First-principles data

Formula  System  Method  Shortest adsorbate-to-substrate Al–Ni bond distance [Å]  Minimum Al-Al bond length between adsorbate and surface [Å]  Shortest adsorbate-to-substrate H–Ni bond distance [Å]  Shortest adsorbate-to-substrate H–Al bond distance [Å]  d(Al–N) in the adsorbate [Å]  Maximum C-N bond length within the adsorbate [Å]
AlH3(N(CH3)3) adsorbed on Al/Ni-terminated NiAl(110) precovered with 2.4 acac per nm²  1.64 nm² cell, acac: acetylacetonate  rev-vdW-DF2  2.43  2.77  1.57  1.71  2.09  1.49